First-principles data

| formula | theory | remark | defect segregation energy with respect to bulk TiN (negative = bound) [eV] |
|---|---|---|---|
| diffusion of the pair of substitutional O and a vacancy on N sites along the Σ3 (111)[1-10] symmetric tilt grain boundary in rock-salt TiN | RPBE | not checked against measurements | -0.16 |